crystal & case & method & remark & change in ionisation energy from the bare film (from the bulk band edge, mean of both faces) [eV] \\
\hline
free-standing (010) slab of monoclinic (P21/c) Hf0.5Zr0.5O2 with 6 cation layers & interleaved Hf and Zr planes, top and bottom surfaces each with 3 H2O adsorbed per 27 Å² cell & one-shot HSE06 on r2SCAN+rVV10 orbitals and geometries & not checked against measurements; some molecules are loosely bound and turn easily; sensitive to the arrangement of H & -2.41 \\
free-standing (110) slab of monoclinic (P21/c) HfO2 with 8 cation layers & 5 H2O(ads) per side per cell, cell area 38 Å² & one-shot HSE06 on r2SCAN+rVV10 orbitals and geometries & not checked against measurements; some molecules are loosely bound and turn easily; sensitive to the arrangement of H & 0.50 \\
substrate-free ZrO2 film 6 cation layers thick, cut parallel to the (100) plane of the antipolar Pbca crystal & hkl in the 10.1 × 5.3 × 5.1 Å cell setting, 4 H2O/27 Å² adsorbed on each face & one-shot HSE06 on r2SCAN+rVV10 orbitals and geometries & not checked against measurements; some molecules are loosely bound and turn easily; sensitive to the arrangement of H & 0.17 \\